Calculated properties

1. W5TaN6 [P3m1]: LDA density of states within about 0.4 eV of the Fermi energy 0.649 states/eV per atom
2. InGa5P3Bi3 [No. 156]: PBEsol density of states within about 0.4 eV of the Fermi energy 0.208 states/eV per atom
3. PdPt2Te3Se3 [No. 146]: vdW-DF-cx density of states within about 0.4 eV of the Fermi energy 0.393 states/eV per atom
4. Al8N5P3 [No. 156]: HSE06 density of states within about 0.4 eV of the Fermi energy 0.026 states/eV per atom
5. FeRh2In [No. 166], (0001)-plane biaxial strain: +2%: PBEsol (remark: not the ground state) density of states within about 0.4 eV of the Fermi energy 0.931 states/eV per atom, ω_max(Γ) of the simulation cell 215.1 1/cm, largest atomic spin magnetic moment 3.329 μB, E_strained − E_unstrained 11.98 meV per atom, mean in-plane stress (negative in compression) 6.405 GPa
6. Ti3Al3Si2C4 [No. 164]: AM05 density of states within about 0.4 eV of the Fermi energy 0.274 states/eV per atom
7. ordered Ba2Mg1.5Zn0.5Al [No. 8]: HSE06 density of states within about 0.4 eV of the Fermi energy 0.615 states/eV per atom, ω_max(Γ) of the simulation cell 267.3 1/cm, ΔE_mix vs. Immm Ba2Zn2Al and Immm Ba2Mg2Al 8.848 meV per atom
8. Hf6SeS5 [No. 189]: r2SCAN density of states within about 0.4 eV of the Fermi energy 0.297 states/eV per atom, ω_max(Γ) of the simulation cell 337.0 1/cm, ΔE_mix vs. P63/mmc HfSe and P63/mmc HfS 9.609 meV per atom
9. ordered Ba0.25Ca0.75ZnGe [No. 12], -1.6% [001] uniaxial strain: r2SCAN density of states within about 0.4 eV of the Fermi energy 0.198 states/eV per atom, E_strained − E_unstrained 2.461 meV per atom, σ_uniaxial (tensile > 0) -2.138 GPa
10. TiNb5N6 [No. 189]: HSEsol density of states within about 0.4 eV of the Fermi energy 0.229 states/eV per atom
11. BaNiO3 [No. 221]: LAK density of states within about 0.4 eV of the Fermi energy 0.896 states/eV per atom, largest atomic spin magnetic moment 1.045 μB
12. Mg2TiPb [C2/m]: LDA density of states within about 0.4 eV of the Fermi energy 0.710 states/eV per atom
13. A15 Mo3Pt [Pm-3n]: r2SCAN+rVV10 density of states within about 0.4 eV of the Fermi energy 0.993 states/eV per atom
14. CdGeAs2 [C2]: optB88-vdW density of states within about 0.4 eV of the Fermi energy 0.265 states/eV per atom
15. ordered PdTe0.75Se1.25 [No. 156]: HSE06 density of states within about 0.4 eV of the Fermi energy 0.329 states/eV per atom, ω_max(Γ) of the simulation cell 220.2 1/cm, ΔE_mix vs. P-3m1 PdTe2 and P-3m1 PdSe2 2.969 meV per atom
16. ordered RhAsTe0.75S0.25 [No. 8]: r2SCAN density of states within about 0.4 eV of the Fermi energy 0.121 states/eV per atom
17. VRuAu2 [No. 123]: r2SCAN (remark: doubtful) density of states within about 0.4 eV of the Fermi energy 0.590 states/eV per atom, spin polarisation of the electronic states near the Fermi level 78.77 %, ω_max(Γ) of the simulation cell 224.7 1/cm, largest atomic spin magnetic moment 2.037 μB
18. LiO3 [No. 44]: PBEsol density of states within about 0.4 eV of the Fermi energy 0.201 states/eV per atom
19. Ta9SnPb2 [No. 12]: PBEsol density of states within about 0.4 eV of the Fermi energy 0.649 states/eV per atom, ω_max(Γ) of the simulation cell 210.4 1/cm, ΔE_mix vs. P4/mmm Ta3Sn and P4/mmm Ta3Pb -2.342 meV per atom
20. TaNb2N3 [P31m], on the lattice of TaW2N3: r2SCAN+SOC density of states within about 0.4 eV of the Fermi energy 0.294 states/eV per atom
21. MgHfP2 [R-3m]: optB88-vdW density of states within about 0.4 eV of the Fermi energy 0.168 states/eV per atom
22. ordered Zr1.5Ti0.5NbN3 [No. 12]: optB86b-vdW density of states within about 0.4 eV of the Fermi energy 0.422 states/eV per atom
23. Ti5MoN6 [No. 189]: r2SCAN density of states within about 0.4 eV of the Fermi energy 0.362 states/eV per atom, spin polarisation of the electronic states near the Fermi level -1.75 %, largest atomic spin magnetic moment 0.563 μB
24. InAl6Sb3As4 [C2/m], at 2 GPa: PBEsol density of states within about 0.4 eV of the Fermi energy 0.355 states/eV per atom